[PBE] HfZrCN [R3m], (11-20) surface, 8.1 Å film (remark: doubtful: it includes the strain energy of another functional's geometry): surface energy = 3.10 J/m²